DFT results

When neutral V_S (site 1 of 2) in a sheet of ZrS2Br2 (30-atom simulation cell) is calculated with HISS (remark: doubtful), the ionization potential (IP) is 7.32 eV.